First-principles data

Crystal & System & Method & Minimum Mg–S interatomic distance in charge state +2 [Å] \\
\hline
galena (PbS) & interstitial magnesium (Mg_i) & DFT-HSE06 & 2.46 \\